Within DFT (PBEsol), HgBiP (P3m1) (remark: without LO-TO splitting) is found to have a highest optical phonon frequency at Γ of 215 cm^-1.